First-principles data

With DFT-PBEsol, we obtain for RhCo4Al5(101) surface in P4/mmm (11.2 Å thick layer) a density of states within about 0.2 eV of the Fermi energy of 0.564 states/eV per atom, a spin polarization around the Fermi energy of -12.98 % and a largest local magnetic moment (spin contribution) of 1.349 μ_B.
Calculations on a (001)-cut slab of ZrIr4Sn6 (thickness: approx. 10 Å, indexing: ordered cell) with mBEEF yield a density of states within about 0.2 eV of the Fermi energy of 0.481 states/eV per atom.